Simulation summary

DFT-HSE06 gives Au replacing Si in 4H-silicon carbide (P63mc) (4H polytype, charge -2, spin 1/2, on the hexagonal site of Si, about Cs symmetry, nucleus: Si with 4 C at 1.82 to 1.90 Å, 3.1 Å from the atom with the most spin, mean of 4 alike) (remark: the isotropic part lacks core polarization) a principal ²⁹Si hyperfine value (smallest in size) of 11.5 MHz, a principal ²⁹Si hyperfine value (middle in size) of 12.1 MHz and a principal ²⁹Si hyperfine value (largest in size) of 12.6 MHz.